ZrS2 (zirconium sulfide) (No. 225) was studied in DFT (PBEsol), where its mean atomic volume equals 19.8 A^3/atom.
Within MACE-MPA-0 (machine-learned potential), Ba2VNbO6 (P4/mmm) (+1.5% uniaxial strain along [001]) is found to have a mean atomic volume of 14.1 A^3/atom.
Ag2ZnC4N4S4 (No. 15) (uniaxially strained by -1.5% along [100]) was studied in DFT (PBEsol), where its energy relative to the unstrained structure equals 0.425 meV per atom and its uniaxial normal stress (compression negative) equals -0.414 GPa.
layered perovskite K2NiF4 was studied in rSCAN (remark: not the ground state), where its magnetization M equals 0.29 μB/atom.
Within Stillinger-Weber (force field), Hg2STe (No. 156) ((0001) biaxial strain, ε = +0.5%) is found to have a lowest optical-branch frequency at the BZ center (negative for an imaginary mode) of 45.10 cm⁻¹.
Within DFT (PBE), half-Heusler LaPtBi is found to have a longitudinal sound speed in the polycrystalline material of 3.370 km/s, a vt (polycrystal) of 1.744 km/s and an elastic Debye temperature θD of 190.9 K.
Mg2Cd2P2BrCl (No. 5) was studied in PET-OMAD-S (machine-learned potential), where its lowest optical-branch frequency at the BZ center (negative for an imaginary mode) equals 47.07 cm⁻¹.
CuCo3 (R-3m) was studied in PET-OMat-S (machine-learned potential), where its ΔEf equals 0.07 eV/atom.
tetragonal InTe (No. 140) (uniaxially strained by -1.5% along [110]) was studied in DFT (PBE) (remark: without LO-TO splitting), where its highest Γ-point phonon frequency equals 177 cm⁻¹.
Within PBE+D3(BJ), MoTiS4 (molybdenum titanium sulfide) (No. 164) ((0001) biaxial strain, ε = +1.5%) is found to have a lattice parameter a of 3.266 Å, a length of lattice vector c of 23.60 Å, a crystal density of 4.143 g/cm³, a mean nearest-neighbour (NN) spacing of 2.422 Å, a minimum first-shell distance around S of 2.415 Å and a distance from sulfur to the furthest atom in its first coordination sphere of 2.426 Å.
A freestanding sheet of Al2SeS (isotropic in-plane strain of +3%) was studied in revPBE, where its energy relative to the unstrained structure equals 13.74 meV per atom and its avg. in-plane σ2D (tension > 0) equals 2.484 N/m.
In the lab, Ag2S (α, orthorhombic, P21/c) shows a formation enthalpy of -32.6 kJ/mol (298 K). Ag2S (silver sulfide) (No. 63) (input structure: Cmcm, No. 63) was studied in r2SCAN meta-GGA, where its ΔEf equals -0.13 eV/atom.
Ti2PdNiSi4 (titanium palladium nickel silicide) (No. 6) (uniaxial ε_[001] = +3.6%, ε⊥ = 0) was studied in DFT (PBEsol), where its mean nearest-neighbour (NN) spacing equals 2.425 Å, its minimum first-shell distance around Si equals 2.400 Å and its distance from silicon to the furthest atom in its first coordination sphere equals 3.046 Å.
Pb2TiSnO6 (P4mm) (+2.4% biaxial strain in the (110) plane) was studied in DFT (PBEsol), where its direction-averaged hole mass mh (harmonic mean) equals 0.671 m_0, its energy relative to the unstrained structure equals 9.599 meV per atom and its mean in-plane stress (negative in compression) equals 4.982 GPa.
Ir2Ag3Cu11 intermetallic (No. 156) was studied in DFT-LDA, where its ΔEf equals 0.13 eV/atom.
BiMnSnO5 (bismuth manganese tin oxide) (No. 12) was studied in PBE+U, where its magnetization M equals 0.25 μB/atom.
Within HSE06 hybrid DFT, wurtzite SiGe (P63mc) (+1.2% biaxial strain in the (0001) plane) is found to have a calculated Eg^dir of 0.883 eV.
ScGa2AlO6 (P-6m2) was studied in r2SCAN+rVV10, where its lowest optical-branch frequency at the BZ center (negative for an imaginary mode) equals 59.43 cm⁻¹.
Within WC, SrPbTi2O6 (I4mm) (remark: doubtful) is found to have a CBM effective mass of 0.64 m_0.
IrAl3 intermetallic (No. 166) was studied in PET-OMAD-S (machine-learned potential), where its mean atomic volume equals 15.2 A^3/atom.
Experimentally, unstrained PbTe (rocksalt, Fm-3m) has a smallest direct gap of 0.32 eV (300 K, direct). rock-salt PbTe (Fm-3m) (+2.4% biaxial strain in the (111) plane) was studied in HSE06 hybrid DFT, where its calculated Eg^dir equals 0.978 eV.
Within LAK, LaIr5 intermetallic (No. 191) is found to have a N(E) within ~0.2 eV of EF of 1.150 states/eV per atom.
Within DFT (PBE), Co3Ir intermetallic (No. 25) ((001) biaxial strain, ε = +2%) is found to have a N(E) within ~0.2 eV of EF of 1.118 states/eV per atom, a spin polarisation of the electronic states near the Fermi level of -30.81 %, a largest atomic spin magnetic moment of 1.828 μB, an energy relative to the unstrained structure of 11.35 meV per atom and a mean in-plane stress (negative in compression) of 7.607 GPa.
Within DFT (PBE), MnFePtPd intermetallic (No. 47) (10 GPa) is found to have a magnetization M of 0.00 μB/atom.
Pb2HfTiO6 (lead hafnium titanium oxide) (No. 107) ((100) biaxial strain, ε = -2%) was studied in RPBE, where its direction-averaged hole mass mh (harmonic mean) equals 0.502 m_0.
Within PET-OMat-S (machine-learned potential), Hf2Ti2VN5 (I4/mmm) (at 4 GPa) is found to have a mean atomic volume of 10.3 A^3/atom.
Within DFT (PBE), Sn2SeTe (No. 166) (1.5 GPa) is found to have a mean atomic volume of 29.1 A^3/atom.
InBP2 (P-4m2) was studied in SevenNet-0 (machine-learned potential), where its elastic stiffness coefficient c44 equals 33.59 GPa.
Mg2CdZnO4 (magnesium cadmium zinc oxide) (No. 99) was studied in DFT (PBEsol), where its calculated energy band gap equals 0.63 eV.
EuFe6Ga2Ge4 (europium iron gallium germanide) (No. 191) was studied in PBE+U, where its ΔEf equals -0.22 eV/atom.
Hf2SiGeO8 (Imm2) was studied in HSE03, where its calculated energy band gap equals 4.02 eV.
hexagonal close-packed Pd (4.5 GPa) was studied in r2SCAN meta-GGA, where its N(E) within ~0.2 eV of EF equals 2.202 states/eV per atom and its average band velocity magnitude at EF equals 2.425 10⁵ m/s.